MoC (space group P-6m2), Cu migration by the vacancy mechanism, on Mo's site, paired with a vacancy of Mo, rich limits set by the pure elements or spontaneous vacancies, ignoring other compounds by RPBE on r2SCAN geometries (remark: the same calculation in r2SCAN missed its lab check; diffusion in real samples may be far faster) -> activation energy of diffusion with equilibrium vacancies (Mo-rich) 7.76 eV, activation energy of diffusion with equilibrium vacancies (C-rich) 7.39 eV
bare RuAl(110) surface, C atom (bonded to 3 H and O; C-O 1.40 Å) of intact adsorbed Ti(OMe)4, coverage 1.00 per nm² by r2SCAN ΔSCF on r2SCAN+rVV10 geometries (remark: not checked against measurements) -> core-level C 1s binding-energy shift (relative to C bonded to 3 H and O in gaseous Ti(OMe)4, after adding the adsorbate-free surface's work function) -1.34 eV, initial-state part of the C 1s shift (relative to C bonded to 3 H and O in gaseous Ti(OMe)4, after adding the adsorbate-free surface's work function) 1.32 eV, final-state (screening) part of the C 1s shift (relative to C bonded to 3 H and O in gaseous Ti(OMe)4, after adding the adsorbate-free surface's work function) -2.66 eV
process e⁻ + CH2FCF3 → CH2FCF2⁻ + F (DEA, gas phase, product anion as loosely associated fragments), parent molecule: 1,1,1,2-tetrafluoroethane by B2GP-PLYP-D3(BJ)//ωB97X-D3(BJ) (remark: not checked against measurements) -> thermochemical threshold energy at 0 K 3.06 eV
antiparallel bilayer of CdI2-type CaCl2 on InSe midway between AbbA BaC and AbbA CbA stacking, sites lettered from the bottom, anions in capitals, strained to a common lattice by DFT (LDA) (remark: not checked against measurements) -> energy relative to AbbA BaC stacking 19.96 meV per unit cell, interlayer spacing between the facing atomic planes 3.055 Å, electrostatic potential step (vacuum above minus below) 100.5 mV
low-density amorphous InGaZnO4 (4.75 g/cm³), Zn atom (bonded to 4 O; 3.75 Å from the defect) at an O vacancy (charge +2; the missing O was bonded to 1 In, 1 Ga and 1 Zn; nearest metals In at 2.4 Å, Zn at 2.5 Å, Ga at 3.0 Å, Ga at 3.4 Å and Zn at 3.8 Å) by LAK on r2SCAN geometries (remark: such values missed their lab check; a learned potential made the glass; includes a lasting rearrangement of the glass) -> quadrupole coupling C_Q of ⁶⁷Zn 20.4 MHz
bare Cu(110) slab, recoil ejection of Cu from the surface, kick 25° from the outward normal at a random open azimuth to the Cu atom, which has 7 Cu-Cu bonds to the surface and is outermost, 0.72 nm² cell at 0 K by r2SCAN molecular dynamics (remark: this method missed its lab check on differences between elements' cohesive energies; from the kinematics of one elastic head-on hit from behind, so not a sputtering threshold) -> minimum He ion energy to give the threshold recoil 28.8 eV, minimum Ne ion energy to give the threshold recoil 8.79 eV, minimum Ar ion energy to give the threshold recoil 6.78 eV, minimum Kr ion energy to give the threshold recoil 6.55 eV, minimum Xe ion energy to give the threshold recoil 7.31 eV, minimum electron energy to give the threshold recoil 161 keV
clean GaAs(111)A-(2×2) surface, neutral Zn atom on Ga's site, 1.66 nm² cell by r2SCAN+rVV10 (remark: a carrier lies partly on the slab's underside) -> mean length of the Zn atom's bonds to the host (in the top atomic layer) 2.42 Å, mean length of the Zn atom's bonds to the host (in the third atomic layer) 2.46 Å, mean length of the Zn atom's bonds to the host (in the fifth atomic layer) 2.43 Å
a free-standing (100) film of 6 cation layers cut from polar orthorhombic (Pca21) HfO2, polar axis c, with 1 HF taken up on each face per 25 Å² cell by HSE06 on r2SCAN+rVV10 geometries (remark: this method missed its lab check; sensitive to the arrangement of H; the k-mesh can miss a band edge) -> ionisation energy (from the bulk band edge, mean of both faces) 8.85 eV